How well do first-principles methods describe AmI3 (Cmcm)?

### Density
| source | value | notes |
|---|---|---|
| r2SCAN+rVV10 | 6.92 g/cm³ | calculated |
| experiment | 6.95 g/cm³ | PuBr3 type |
| experiment | 6.9 g/cm³ | orthorhombic, 298 K |